DFT-r2SCAN predicts that monoclinic Ag3CoCu6Al2 intermetallic (Cm) has a mean radius of the first coordination shell around the silver site of 2.797 angstrom.

DFT-r2SCAN predicts that monoclinic La2Ag2Cu intermetallic (C2/m) has a mean radius of the first coordination shell around the silver site of 3.122 angstrom.